First-principles data

| Crystal | Space group | Theory | Formation energy [eV per atom] |
|---|---|---|---|
| Y3Ge | P42/n | r2SCAN | -0.57 |
| LaMnSi$_2$ | Pnma | r2SCAN | -0.63 |
| NiTe$_5$ | Cmmm | r²SCAN+rVV10 | -0.01 |
| Ca3Er2PuN6 | C2/m, #12 | r2SCAN | -1.54 |
| YRh3Al2 | P6/mmm | r2SCAN | -0.94 |
| V$_{14}$FeRu | P4/mmm | r2SCAN | -0.11 |
| Rb$_2$NpS$_2$Cl$_2$ | I4/mmm | r²SCAN+rVV10 | -2.01 |
| Fr$_3$SeF$_7$ | P4/mbm | r2SCAN | -2.44 |